[HSE12s] MgSc2Ru4Al in P4/mmm, neutral Ru vacancy, 32-atom cell: near-Fermi-level density of states (DOS, window half-width ≈ 0.4 eV) = 0.595 states/eV per atom
[WC] Sc6Sb2P in P-62m: near-Fermi-level density of states (DOS, window half-width ≈ 0.4 eV) = 1.220 states/eV per atom
[DFT-r2SCAN] Fe2Pd5Pt in I4/mmm: near-Fermi-level density of states (DOS, window half-width ≈ 0.4 eV) = 0.714 states/eV per atom, spin polarisation near the Fermi level = -42.46 %, maximum site-projected spin moment = 3.569 Bohr magnetons, orbital magnetic moment of the most magnetic element = 0.064 Bohr magnetons, mixing energy relative to FePd3 and FePt3 in the Pm-3m structure = -8.548 meV atom⁻¹
[MS-PBEl] Sr5Ag2In in Fmmm, neutral vacancy on the indium sublattice, 32 atoms per supercell: near-Fermi-level density of states (DOS, window half-width ≈ 0.4 eV) = 0.783 states/eV per atom